Si–N bond cleavage in the silicon nitride cluster model Si(NH$_2$)$_2$(OH)-N(SiH$_3$)$_2$ by HF with H$_3$PO$_4$ in aqueous solution, 3 additional explicit water molecules, 1 M preassociated etchant, associative pathway by ωB97M-V/SMD//B3LYP-D4 (remark: this method missed its lab check) -> electronic energy of the sixth intermediate relative to the separated reactants (adduct) -173.1 kJ/mol, electronic energy of the seventh transition state relative to the separated reactants (Si-N breaks) -150.0 kJ/mol, relative electronic energy of the product complex (separated reactants set to zero) -193.9 kJ/mol